Ag in Fm-3m, no. 225, substitutional tungsten (W_Ag) | GGA-PBEsol (remark: it's magnetic in only some functionals; its electronic state is unsure) | local magnetic moment of the W defect atom along the cell's: 0.00 μB